Within DFT (PBEsol), Cd2Fe3Si (R-3m) (remark: without LO-TO splitting) is found to have an ω_max(Γ) of 416 1/cm. CoB2 (Pmmn) was studied in DFT (PBEsol) (remark: without LO-TO splitting), where its ω_max(Γ) equals 762 1/cm. Within DFT (PBEsol), IrAsTe (Pmn21) (-2% biaxial strain in the (100) plane) (remark: without LO-TO splitting) is found to have an ω_max(Γ) of 286 1/cm. Within PET-MAD-S 1.6 (machine-learned potential), CaAg2In (Fm-3m) (remark: without LO-TO splitting) is found to have an ω_max(Γ) of 198 1/cm. Within DFT (PBEsol), ordered Cs1.5Rb0.5LiP (Pm) (-3% [100] uniaxial strain) (remark: without LO-TO splitting) is found to have an ω_max(Γ) of 506 1/cm. Within r2SCAN meta-GGA, KAgF2 (R-3m) (remark: without LO-TO splitting) is found to have an ω_max(Γ) of 473 1/cm. TaRu5Si4 (P4/mmm) ((110) plane strained biaxially by +1.5%) was studied in DFT (PBEsol) (remark: without LO-TO splitting), where its ω_max(Γ) equals 446 1/cm. ZrMoIr6 (P4/mmm) was studied in DFT (PBEsol) (remark: without LO-TO splitting), where its ω_max(Γ) equals 227 1/cm. Pb6STe5 (C2/m) was studied in MACE-MPA-0 (machine-learned potential) (remark: without LO-TO splitting), where its ω_max(Γ) equals 180 1/cm. AlFBrI (R3m) was studied in r2SCAN+D3(BJ) (remark: without LO-TO splitting), where its ω_max(Γ) equals 375 1/cm. Within DFT (PBEsol), NbPd (Pmma) (using the VPd cell parameters) (remark: without LO-TO splitting) is found to have an ω_max(Γ) of 307 1/cm. Within r2SCAN meta-GGA, Mn3Si (Pm-3n) (using the Mo3Si cell parameters) (remark: doubtful; without LO-TO splitting) is found to have an ω_max(Γ) of 393 1/cm.